Q: What does PBE0@PBE give for CaCN2 [R-3m] (+0.5% biaxial strain in the (0001) plane)?
A: The calculated smallest direct gap is 6.380 eV.

Q: What does GGA-PBE give for ordered Zr₀.₂₅Hf₀.₇₅O₂ [C222, No. 21] (remark: doubtful)?
A: The hole mass (harmonic mean over directions) is 1.899 m_e.

Q: What does MACE-MPA-0 (machine-learned potential) give for Hf₂W [Fmmm, No. 69]?
A: The lowest optical phonon at the zone centre (negative if imaginary) is 40.98 cm⁻¹.

Task: estimate the GGA-PBEsol result for Ba2ScTaO6 [P4/mmm].
Answer: volume 14 Å³ per atom

Q: What does rev-vdW-DF2 give for O₂PbZn [P4mm, No. 99]?
A: The volume is 16 Å³ per atom.

Task: estimate the LDA result for N₈Si₅Zr [I4̄, No. 82].
Answer: calculated smallest direct gap 3.364 eV

Q: What does GGA-PBE give for Hf2InC MAX phase [P63/mmc]?
A: The formation energy is -0.8 eV per atom.

Task: estimate the vdW-DF result for BrPPd₂Sb₂ [P2₁, No. 4].
Answer: density of states within about 0.4 eV of the Fermi level 0.375 states/eV per atom